First-principles data

According to TASK, the oxygen vacancy near the interface between amorphous Al2O3 and ZnO(11-20) (3.9 Å into the ZnO from interface 2, site bonded to 4 Zn) (remark: one site in one model; shallow levels aren't counted) has a q(EF = E_VBM), ZnO of 2 e and an equilibrium charge state with EF at the conduction band edge of ZnO of 0.00 e.